compound  space group  theory  remark  energy of mixing from Al2O3 and Ga2O3 in the R-3c structure [meV/atom]
AlGaO3  R3c  HSE03  doubtful: it includes the strain energy of another functional's geometry  6.145